Hf solute at the Σ3 (112)[1-10] STGB in fcc Rh, areal solute density 1/0.71 nm⁻²
functional: DFT-r2SCAN
remark: only its sign was checked against measurements
Rice-Wang change in work of separation per solute atom, solute at its most stable site on either fracture surface (negative if embrittling): -0.10 eV
change in ideal work of separation per area, solute in its most stable free-surface site on either side: -0.02 J/m2